Calculated properties

We ran r2SCAN+rVV10 on a slab of AlN(0001) passivated with NH<sub>2</sub> on ¾ of its uppermost Al atoms and NH<sub>3</sub> on the remaining ¼, at an added HCl coverage of 6.0 per nm² (1.00 nm^2 surface supercell) (remark: from a provisional projection; the polar slab has an unscreened field) and found that its ICOHP(H-N), mean for added H bonded to 1 N is -8.62 eV and its mean hydrogen–nitrogen bond order (ICOBI) for added hydrogen bound to 1 N is 0.80.

When GaN(0001), with OH on three in four of the top Ga atoms and H2O on the rest, after adsorbing 1.0 HF per nm² (1.05 nm² cell) is calculated with r2SCAN+rVV10 (remark: a rebuilt layer, which a real surface needn't reach; from a provisional projection; the polar slab has an unscreened field; the starting surface has a lower form), the ICOHP(H-N), mean for added H bonded to 1 N is -9.25 eV and the mean hydrogen–nitrogen bond order (ICOBI) for added hydrogen bound to 1 N is 0.85.